Crystal & Symmetry & Functional & Electronic density of states near the Fermi level (within about 0.2 eV) [states/eV per atom] \\
\hline
Ni5HfSc4 & P4/mmm, no. 123 & r2SCAN meta-GGA & 0.702 \\
V2HfN & Cmc21, no. 36 & r2SCAN meta-GGA & 0.754 \\